First-principles data

ωB97M-V/SMD//B3LYP-D4 run on first transition state (TS1) along the pathway by which HCl breaks the In–N bond of In(OH)F(H2O)-NHIn(OH)2(H2O) (a cluster representing InN) in water, 3 further explicit waters, etchant at 1 mol/L, its parts already together, a path on which the metal first binds the new group; at this point: In-Cl forms (remark: the vibrations don't confirm a saddle) finished: Wiberg bond index of the forming In–Cl bond = 0.35